Computed values

Crystal  Space group  System  Theory  Remark  Result
WCl5(g) + 5/2 CH3CH2OH(g) → W(s) + 5/2 CH3CHO(g) + 5 HCl(g)  -  -  ωB97M-V with measured sublimation enthalpies  this method missed its lab check  Δ_rH(298 K) 1.61 eV
HfZrO4  Pc  Mg on Hf's site next to a vacancy of O, polar orthorhombic phase, Hf and Zr in alternate (001) planes, charge -1, spin 1/2, on the O site with 2 Hf and 1 Zr at a mean 2.11 Å, about C1 symmetry, nucleus: Hf with 6 O at 2.01 to 2.23 Å, 3.58 Å from the atom with the most spin  HSE  the isotropic part lacks core polarization  hafnium-177 hyperfine interaction tensor eigenvalue closest to zero 70.2 MHz; intermediate-magnitude principal value of the ¹⁷⁷Hf hyperfine tensor 73.1 MHz; ¹⁷⁷Hf HFC principal value A_ii (greatest in magnitude) 99.7 MHz
Al(CH2CHCH2) adsorbed on Al-terminated Ni2Al3(10-11)  -  -  r2SCAN+rVV10//rev-vdW-DF2  the same calculation in rev-vdW-DF2 missed its lab check  formation energy relative to Al(s), CH4(g) and H2(g) 2.59 eV
In-Ga-Zn oxide (amorphous, 1:1:4 metal atomic ratio)  -  O atom (bonded to 1 In, 1 Ga and 1 Zn; 2.71 Å from the defect) at interstitial H (charge +1; as a hydroxyl; nearest metals Zn at 2.4 Å, In at 2.5 Å, Zn at 2.5 Å, In at 2.6 Å and Zn at 2.7 Å)  HSE06 on r2SCAN geometries  such values missed their lab check; a learned potential made the glass; includes a lasting rearrangement of the glass; the sign means little, as η is near 1  NQCC C_Q for ¹⁷O -3.01 MHz
amorphous HfO2 on amorphous InGaZnO4  -  added Sn atom (bonded to 6 O at 2.02 to 2.15 Å; 3.3 Å into the amorphous InGaZnO4 from the interface) at Sn on Ga's site (charge +1; 3.3 Å into the amorphous InGaZnO4 from the interface) in a stack  HSE  one small model of the interface; includes a wider rearrangement of the stack  ground-state Sn partial charge from intrinsic atomic orbitals 1.76 e
hydrolysis of the Ta–O bond in the Ta2O5 cluster model TaO(OH)2-OTaO(OH)2 by H2O in aqueous solution  -  hydrolysis route, +1 explicit H2O, neat water  r2SCAN-D4/SMD//B3LYP-D4  this method missed its lab check; rough, as its top isn't a saddle; the metal has fewer neighbors than in many solids, so may react far more easily than its film; the metal may hold too few waters; ωB97M-V's barriers on metals are below measured ones; forms with a further bridge, which can be much lower, were left out  maximum Gibbs energy rise from the reactants or any minimum to a later transition state at 25 °C 54.3 kJ/mol; log10 of the Eyring rate constant per bond (s⁻¹) in pure water at 25 °C 3.3
indium zinc oxide (amorphous, 1 In per 1 Zn)  -  O atom (bonded to 3 In; to 4 In without the defect; 2.16 Å from the defect) at an O vacancy holding one H (charge +1; as H on metal; the missing O was bonded to 3 In; nearest metals In at 1.9 Å, In at 2.3 Å, In at 2.6 Å, Zn at 3.3 Å and Zn at 3.3 Å)  r²SCAN  not checked against measurements; a learned potential made the glass; includes a lasting rearrangement of the glass; without the cell's charged background, about 0.2 eV higher per unit of positive charge; with the core hole its sign may differ  initial-state oxygen 1s core-electron binding energy minus its mean value in the film without defects -0.10 eV; O 1s binding energy shift in the initial-state approximation, relative to the same atom without the defect -0.08 eV
amorphous InGaZnO4 of low density (5.53 g/cm³)  -  metal atom (of those within 4 Å) whose 1s level changes most at an O vacancy (charge +2)  HSE06 on r2SCAN geometries  such values missed their lab check; a learned potential made the glass; some sites include a lasting rearrangement of the glass  site-averaged magnitude of the ⁶⁷Zn NMR quadrupolar coupling C_Q (9 such Zn sites) 42.4 MHz; smallest absolute ⁶⁷Zn quadrupole coupling constant C_Q among 9 sites occupied by Zn 24.7 MHz; maximum magnitude of the ⁶⁷Zn quadrupolar coupling constant C_Q over 9 sites where that atom is Zn 54.6 MHz; site-to-site variation in the absolute ⁶⁷Zn quadrupole coupling constant C_Q (1σ, 9 zinc sites) 11.7 MHz; average absolute quadrupolar coupling constant C_Q of Zn-67, 6 sites bonded to 3 O 49.7 MHz; average absolute quadrupolar coupling constant C_Q of Zn-67, 3 sites bonded to 4 O 27.9 MHz
In-Ga-Zn oxide (amorphous, 3:1:1 metal atomic ratio)  -  O atom (bonded to 2 In and 1 Ga; to 2 In and 2 Ga without the defect; 2.94 Å from the defect) at interstitial H (charge -1; as a hydroxyl; nearest metals Ga at 2.5 Å, In at 2.7 Å, Ga at 2.7 Å, In at 2.9 Å and Ga at 3.1 Å)  r²SCAN  not checked against measurements; a learned potential made the glass; it may ionize in a larger cell; metals trap two of the electrons, and in HSE06 such forms are almost never as stable as charge +1; includes a lasting rearrangement of the glass; without the cell's charged background, about 0.2 eV higher per unit of positive charge; with the core hole its sign may differ  initial-state oxygen 1s core-electron binding energy minus its mean value in the film without defects 0.06 eV; O 1s binding energy shift in the initial-state approximation, relative to the same atom without the defect -0.64 eV
rhombohedral Bi2Se3  -  Se-site Si (Si_Se), Wyckoff 6c, CN = 3 (Bi), d_avg = 2.85 Å  G0W0@r2SCAN + r2SCAN+rVV10 relaxation energies  spin-orbit coupling matters here, and is left out; a charge may not be stable; not converged with the cell's size; not checked against measurements  charge-state transition level (0/2-) referenced to the VBM 0.73 eV
diamond(111), with one H on each top C atom, after adsorbing 2.3 O per nm²  -  reaction H2O(g) → O(surface) + H2(g), 0.88 nm^2 surface supercell  (RPA+rSE)@PBEsol//r2SCAN+rVV10  r2SCAN+rVV10 missed its lab check on metals  average ΔE of reaction over the coverage range from zero to the present coverage 0.65 eV
*CH2CHC → *CHCHC + *H over Ir(100)  -  -  r2SCAN+rVV10//rev-vdW-DF2  the same calculation in rev-vdW-DF2 missed its lab check  forward barrier E_a,fwd, referenced to the adsorbed reactant 0.51 eV
bare (001)-oriented monoclinic WO3 surface  -  ordered monolayer of the carboxylic acid C7H5F9O2 (R-COOH → RCOO* + H*, R = 1H,1H,2H,2H-perfluorohexyl, H* on a surface anion), 1-molecule cell, 1.84 molecules/nm²  optB88-vdW on rev-vdW-DF2 geometries  this kind of calculation missed its lab check; such changes were mostly too negative; protons moved, so the layer isn't quite the equation's product  work function change upon coating (vacuum level shift, no band bending) -1.07 eV
monoclinic ZrO2  P21/c  Cl on O's site next to interstitial O, charge -2, spin 1/2, on the O site with 3 Zr at a mean 2.09 Å, about C1 symmetry, nucleus: Zr with 7 O at 2.05 to 2.28 Å, 5.63 Å from the atom with the most spin  DD-PBE0 on HSE06 geometries  hardly checked against measurements for such a metal; much of the isotropic part may be the PAW potential's error; the isotropic part is numerically unsure by about 3 MHz; the orbital term is left out, and may be large; the isotropic part lacks core polarization  ⁹¹Zr isotropic hyperfine coupling constant -5.11 MHz
Ge(100) (2×1) dimer surface, one OH and one H per dimer, OH on the same-side atom of successive dimers  -  reaction O-H* + SiCl4 → O-SiCl3* + HCl (first ligand exchange), periodic surface cell, 1.28 nm²  HSE06-D3(BJ)//r2SCAN+rVV10  not checked against measurements  ΔE_ads before reaction (negative if bound) -0.60 eV; E(separated products) − E(separated reactants) -0.71 eV; reaction energy from separated reactants to adsorbed products, before desorption -1.09 eV; ΔE_des of the gaseous product 0.38 eV
clean β2(2×4) reconstruction of InAs(001)  -  reaction H2S(g) → SH* + H* (dissociative adsorption) at the two atoms of one dimer (bare As and bare As), first-layer dimer, supercell area 2.96 nm²  HSE06-D3(BJ)//r2SCAN+rVV10  r2SCAN+rVV10 missed its lab check on barriers; the saddle may be that of another motion  energy barrier measured from an intermediate 1.53 eV; apparent activation energy (TS relative to the separated reactants) 0.57 eV; backward barrier from an intermediate 0.95 eV
one Ar atom on free-standing monolayer 1H-WS2 with a vacancy of one W and three of its S neighbours (cut from the upper face)  -  at the transition state for passing through  r2SCAN+rVV10  the defect has reconstructed, with an atom moved to another site  max. harmonic vib. freq. of the guest (frozen host) 248 cm⁻¹; harmonic wavenumber ν̃ of the 2nd highest guest mode (rigid membrane) 185 cm⁻¹
In-Ga-Zn oxide (amorphous, 1:2:1 metal atomic ratio)  -  O atom (neighbours Ga at 1.85 Å (which has 4 O), Ga at 1.92 Å (5 O), In at 2.06 Å (4 O)), undefected host, quenched structure no. 6  r²SCAN  not checked against measurements; a learned potential made the glass  initial-state oxygen 1s core-electron binding energy minus its mean value in the film without defects -0.08 eV
wurtzite AlN  P63mc  Mn on Al's site, charge +1, spin 3/2, about Cs symmetry, nucleus: Mn with 4 N at 1.87 to 1.90 Å, part of the defect and with the most spin  HSE  transition-metal guests' couplings missed their lab check; the orbital term is left out, and may be large  isotropic part of the manganese-55 hyperfine interaction -89.1 MHz; A_aniso(⁵⁵Mn) (A∥ = A_iso + 2A_aniso) -25.7 MHz
V/1H-MoTe2 monolayer with one upper-face Te monovacancy (one V atom, no substrate)  -  -  HSE06+rVV10 on r2SCAN+rVV10 geometries  not checked against measurements; the top is a crossing of two electronic states; assumes that the spin changes freely; leaving the opening costs more  barrier to cross the sheet from its most stable binding site 2.07 eV
bilayer of GaSe-type GaInSe2 (Se-Ga-In-Se from the bottom) on ZrSe2 in AbC BaaB stacking  -  stacking listed bottom to top, anions in uppercase, layers strained to a common in-plane lattice constant  optB86b-vdW  not checked against measurements  VBM relative to the vacuum level above -6.042 eV; conduction band edge with respect to the vacuum level above the slab -5.569 eV
RhSi  Pnma  Ti diffusion by exchange with a vacancy, Rh-site species + V_Rh pair, cell setting with b < a < c  PBEsol on r2SCAN geometries  not checked against measurements  vacancy–solute binding energy, positive for attraction 0.31 eV
α-AlF3(01-12) at its fivefold site  -  ligand transfer F* + AlCl(CH3)2 → Cl* + AlF(CH3)2, which hands Cl to a top Al atom (originally bonded to 5 F; already with 1 Cl in place of as many F), 1.92 nm² cell  ωB97M-V//r2SCAN+rVV10  not checked against measurements; other bonds change too; the ligand ends on another atom  energy of reaction between the separated reactants and the separated products 0.23 eV
monoclinic HfO2  -  Lu-F pair (Lu_Hf–F_O), most stable geometry for each charge state  HSE  the supercell may bias an open shell's anisotropy; not checked against measurements  biaxial strain coefficient of the formation energy ((001) plane, tensile strain positive) in charge state +1, Fermi energy at the valence-band maximum -78 meV/%; dE^f/dε under [100] uniaxial tension, charge state +1, E_F = E_V -18 meV/%
initially bare ZrN(100), after replacing 2.4 N per nm² by O  -  0.84 nm² cell  r2SCAN+rVV10  -  φ 2.46 eV; ΔWF vs. unmodified surface 0.17 eV
indium gallium oxide (amorphous, 2 In per 1 Ga)  -  In atom (bonded to 6 O; to 7 O without the defect; 2.64 Å from the defect) at an O vacancy holding one H (charge +1; as H on metal; the missing O was bonded to 4 In; nearest metals In at 2.0 Å, In at 2.2 Å, In at 2.3 Å, In at 2.6 Å and In at 3.6 Å)  r²SCAN  such values missed their lab check, which had only other elements; a learned potential made the glass  C_Q (e²qQ/h) of ¹¹⁵In -237 MHz; η (EFG) 0.69
In-Ga-Zn oxide (amorphous, 1:3:2 metal atomic ratio)  -  O atom (bonded to 2 In, 1 Ga and 1 Zn; 2.91 Å from the defect) at interstitial H (charge -1; as a hydroxyl; nearest metals Zn at 2.3 Å, Zn at 2.4 Å, Ga at 2.6 Å, In at 2.6 Å and In at 3.0 Å)  LAK on r2SCAN geometries  such values missed their lab check; a learned potential made the glass; metals trap two of the electrons, and in HSE06 such forms are almost never as stable as charge +1  NQCC C_Q for ¹⁷O 2.32 MHz
hexagonal La2O3  -  vacancy-Y pair (V_O–Y_La), charge -1, spin 1/2, on the O site with 6 La at a mean 2.73 Å, about C1 symmetry, nucleus: La with 7 O at 2.36 to 2.84 Å, with the most spin  HSE  this charge is never the stable one; the defect's images may have set the spin's place; the isotropic part lacks core polarization  smallest-magnitude principal value of the HFC tensor A(¹³⁹La) 0.76 MHz; intermediate-magnitude principal value of the ¹³⁹La hyperfine tensor -12.0 MHz; lanthanum-139 principal hyperfine constant A_zz (largest in magnitude) -14.3 MHz
an O vacancy near the interface of monoclinic ZrO2(001) on amorphous SiO2  -  1.8 Å into the monoclinic ZrO2 from interface 2, at a site bonded to 3 Zr  HSE  one site in one model; one charge is only metastable; this method missed its lab check  ε_opt(-1→0) above the m-ZrO2 VBM 4.44 eV; lattice relaxation energy following the vertical -1 → 0 transition 0.78 eV; mass-weighted displacement ΔQ between charge states 0 and -1 2.2 amu^½ Å
binding of Br⁻ to [Pd(H2O)4]²⁺ in aqueous solution to form [PdBr(H2O)3]⁺ and H2O  -  -  LC-ωPBE-D3(BJ)/SMD//B3LYP-D4 with no outer waters  the same calculation in ωB97M-V/SMD missed its lab check; the method's mean absolute error on like measurements is 10.4 log units  log10 of the association constant at 25 °C 16.0
pristine (111) facet of Au  -  ordered monolayer of the amine C8H19N (R-NH2 → RNH2*, R = octyl), 1-molecule cell, 4.58 molecules/nm²  rev-vdW-DF2  this kind of calculation missed its lab check; without the herringbone reconstruction  coating thickness t (highest atom of the surface before coating to highest atom of the monolayer, H ignored) 10.8 angstrom
gaseous Fe(CO)3(py)  -  name: tricarbonyl(pyridine)iron  ωB97M-V//ωB97X-D3(BJ)  not checked against measurements; a ground state's spin is unsure  IE_ad 5.82 eV